DFT results

HISS gives an O dangling bond (backed by one Si) near the interface of SiO2 on Si(001) (4.0 Å into a-SiO2 from interface 1 (E_F = E_VBM of Si, μ set by H2 molecules)) (remark: one site in one model; not checked against measurements) a formation energy of the defect in charge state -1 relative to the same site passivated by hydrogen of 2.67 eV.